Computed values

According to DFT-PBEsol, the Zn₂ZrGe₂(001) surface (Cmcm) (9.5 Å film) has a density of states N(E) averaged over approximately E_F ± 0.2 eV of 0.490 states/eV per atom.

According to DFT (LDA), Mg₂In₃ (R3̄m) has a density of states N(E) averaged over approximately E_F ± 0.2 eV of 0.409 states/eV per atom.

According to DFT-PBEsol, the TaW₅(100) surface (C2/m) (4.8 Å film) has a density of states N(E) averaged over approximately E_F ± 0.2 eV of 1.577 states/eV per atom.

At the BEEF-vdW level, the (101) surface of SrCu4Ga4 (I4/m) (7.9 Å film) shows a density of states N(E) averaged over approximately E_F ± 0.2 eV of 0.428 states/eV per atom.

At the DFT-PBEsol level, the MgNi₆Ga₈(0001) surface (R3̄) (9.6 Å film) shows a density of states N(E) averaged over approximately E_F ± 0.2 eV of 0.319 states/eV per atom.

According to DFT-r2SCAN, the MgZrRh(100) surface (P4/nmm) (13.0 Å film) has a density of states N(E) averaged over approximately E_F ± 0.2 eV of 0.604 states/eV per atom.

According to DFT-r2SCAN, the (001) surface of W6Ag (C2/m) (10.5 Å film) has a density of states N(E) averaged over approximately E_F ± 0.2 eV of 0.828 states/eV per atom.

According to DFT-PBEsol, the InNiBi(110) surface (F4̄3m) (6.7 Å film) has a density of states N(E) averaged over approximately E_F ± 0.2 eV of 0.665 states/eV per atom.

According to DFT-r2SCAN, the Y₂Ni₃B₆(010) surface (Cmmm) (12.9 Å film) has a density of states N(E) averaged over approximately E_F ± 0.2 eV of 0.470 states/eV per atom.

According to DFT-PBEsol, Pd₂In₃ (P3̄m1) has a density of states N(E) averaged over approximately E_F ± 0.2 eV of 0.287 states/eV per atom.

At the HSEsol level, SrYAu₂Zn₂ (P3̄m1) shows a density of states N(E) averaged over approximately E_F ± 0.2 eV of 0.539 states/eV per atom.

According to HSEsol, the ScMnRuSi₂(100) surface (I4̄m2) (5.8 Å film) has a density of states N(E) averaged over approximately E_F ± 0.2 eV of 0.277 states/eV per atom, a spin polarization near the Fermi level of 3.45 % and a maximum spin magnetic moment on a single atom of 3.971 μ_B.

At the DFT-r2SCAN level, the AgCu₄Al₃(112̄0) surface (P3m1) (6.8 Å film) shows a density of states N(E) averaged over approximately E_F ± 0.2 eV of 0.324 states/eV per atom.

At the DFT-r2SCAN level, the SrMg₅Pd₂(010) surface (Immm) (12.2 Å film) (remark: doubtful) shows a density of states N(E) averaged over approximately E_F ± 0.2 eV of 0.486 states/eV per atom.

According to r2SCAN+rVV10, Cs₂WBr₆ (Fm3̄m) has a density of states N(E) averaged over approximately E_F ± 0.2 eV of 1.377 states/eV per atom.

At the v2-sregTM level, the SrAu₆Ge(112̄0) surface (R3̄m) (17.1 Å film) shows a density of states N(E) averaged over approximately E_F ± 0.2 eV of 0.296 states/eV per atom.

According to DFT-PBEsol, a (100) slab of La₃GeN (about 10 Å thick (on the ordered crystal's own axes), with Gd for the outermost La) has a density of states N(E) averaged over approximately E_F ± 0.2 eV of 0.921 states/eV per atom, a spin polarization near the Fermi level of -7.19 % and a maximum spin magnetic moment on a single atom of 6.686 μ_B.

At the v2-sregTM level, the Pd₂Al(100) surface (Pnma) (10.8 Å film) shows a density of states N(E) averaged over approximately E_F ± 0.2 eV of 0.412 states/eV per atom.

According to r2SCAN+rVV10, the IrNi₃(110) surface (P4/mmm) (11.0 Å film) has a density of states N(E) averaged over approximately E_F ± 0.2 eV of 1.286 states/eV per atom, a spin polarization near the Fermi level of -47.70 % and a maximum spin magnetic moment on a single atom of 1.018 μ_B.

At the DFT-PBEsol level, the SrNiCuSi(112̄0) surface (R3m) (4.0 Å film) shows a density of states N(E) averaged over approximately E_F ± 0.2 eV of 0.965 states/eV per atom.

According to HISS, the LaRhNiGa₂(100) surface (P4/nmm) (8.5 Å film) has a density of states N(E) averaged over approximately E_F ± 0.2 eV of 0.517 states/eV per atom.

According to WC, WPt₈ (I4/mmm) has a density of states N(E) averaged over approximately E_F ± 0.2 eV of 0.919 states/eV per atom.

According to DFT-r2SCAN, the MoNi₂Cu(110) surface (P4/mmm) (7.3 Å film) (remark: doubtful) has a density of states N(E) averaged over approximately E_F ± 0.2 eV of 0.821 states/eV per atom.

According to DFT-PBEsol, the Mg₄Pd₅Au(110) surface (P4/mmm) (6.8 Å film) has a density of states N(E) averaged over approximately E_F ± 0.2 eV of 0.323 states/eV per atom.